Na2Ni(C3H2O3N3)4·6H2O in P-1 was studied in r2SCAN+rVV10, where its E<sub>f</sub> equals -0.85 eV atom⁻¹. Within r2SCAN, orthorhombic YMnIr in Imma, no. 74 is found to have a largest local moment of 3.54 Bohr magnetons, a saturation magnetic polarisation J<sub>s</sub> of 0.00 T, an absolute spin polarisation at the Fermi level of 0.00 % and an energy by which FM order is favored over the best competing order of -133 meV per magnetic atom.